DFT results

We ran r2SCAN+rVV10 on C₆H₁₀Cu₂N₂₀ [P2₁/c, #14] and found that its mean electron mass is 25.00 electron masses.
When C₁₄H₁₀CoN₈O₂ [C2/m, #12] is calculated with r2SCAN+rVV10, the quadrupole coupling size (O) is 16.1 MHz and the highest NQR line (O) is 4.77 MHz.
We ran r²SCAN on Ca₂Zn₃Ge [Fmmm, #69] and found that its absorption of a small sphere in water (400 to 700 nm) is 22 μm²/μm³ and its absorption of a small sphere in water (700 to 1350 nm) is 5.2 μm²/μm³.
When LiGdCr₂O₈ [I4̄m2, #119] is calculated with HSE06, the calculated least direct gap is 3.46 eV.
We ran r²SCAN on Sc₅Ga₂Sn₂ [Cmce, #64] and found that its states at the Fermi level per eV per atom of its element (Sc 3d) is 0.60, its states at the Fermi level per eV per atom of its element (Ga 4s) is 0.010, its states at the Fermi level per eV per atom of its element (Ga 4p) is 0.21, its states at the Fermi level per eV per atom of its element (Sn 5s) is 0.013 and its states at the Fermi level per eV per atom of its element (Sn 5p) is 0.46.
We ran r²SCAN on CuOsF₇ [Imma, #74] and found that its energy above hull is 6 meV/atom, its cohesive energy is 3.95 eV/atom, its density is 4.73 g/cm³ and its formation energy with spin-orbit coupling is -1.934 eV/atom.
When ThCdAsN [R3̄m, #166] is calculated with r²SCAN, the electrons per atom (filled shells, As 4s) is 1.7, the band centre from the valence band top (filled shells, As 4s) is -10.77 eV, the electrons per atom (filled shells, As 4p) is 4.4, the band centre from the valence band top (filled shells, As 4p) is -2.46 eV, the electrons per atom (filled shells, N 2p) is 3.9 and the band centre from the valence band top (filled shells, N 2p) is -2.51 eV.
We ran r²SCAN on SrYPd₄In₂ [P6̄m2, #187] and found that its bulk modulus is 72 GPa.
When MgAg₆Au [P4/mmm, #123] is calculated with r²SCAN, the unscreened plasma energy of free electrons is 7.56 eV, the least unscreened plasma energy over polarisations is 7.16 eV, the plasmonic quality −ε1/ε2 at 633 nm is 5.9, the sunlight absorbed by an opaque piece is 13 %, the daylight through a 10 nm film is 54 % and the width of hyperbolic range is 0.00 eV.
We ran r²SCAN on Ni₇Au [Fm3̄m, #225] and found that its magnetisation is 0.64 T and its spin polarisation at Fermi level is -75 %.
When D022 NbNi₃ is calculated with r²SCAN, the bulk modulus is 230 GPa.
When YZn₂ [Fd3̄m, #227] is calculated with r²SCAN, the nearest neighbours (Zn–Zn) is 2.71 Å and the nearest neighbours (Y–Zn) is 3.18 Å.